Calculated properties

Q: What does HSE06 on r²SCAN geometries give for a Ga atom (bonded to 4 O; 3.57 Å from the defect) at interstitial H (charge +1; as a hydroxyl; nearest metals Ga at 2.4 Å, Ga at 2.6 Å, In at 2.7 Å, In at 2.8 Å and In at 2.8 Å) in amorphous form of InGaZnO4 (remark: such values missed their lab check; a learned potential made the glass)?
A: The quadrupole interaction constant C_Q of the ⁷¹Ga nucleus is -15.7 MHz.